| Formula | Symmetry | Theory | ΔH$_f$ [eV per atom] | lab value |
|---|---|---|---|---|
| Ta2Mo3 | I4/mmm | r2SCAN | -0.20 | - |
| SrSiO$_3$ | P-1 | r2SCAN | -3.25 | SrSiO3 (C2/c): formation enthalpy -1633.9 kJ/mol (298 K) |
| RhSbAs | P21/c | r²SCANh | -0.64 | - |
| ScNbSi | P4/nmm | r2SCAN | -0.69 | - |
| Ti$_3$TaC$_4$ | Pm-3m | r2SCAN | -0.96 | - |
| Ag2HgGeSe3S | Pmn21 | r²SCAN+rVV10 | -0.24 | - |
| chalcopyrite AgInS2 | I-42d | HSE06 | -0.56 | - |
| ScHf$_2$N | Cmmm | r2SCAN | -0.97 | - |
| CaY$_3$Rh$_8$ | R3m | r2SCAN | -0.70 | - |
| CuMnGaSe$_3$ | I-42d | r²SCAN+rVV10 | -0.67 | - |
| Ca$_2$BiGaO$_6$ | R3 | r2SCAN | -2.18 | - |
| Co$_2$HfAl | Fm-3m | r2SCAN | -0.55 | - |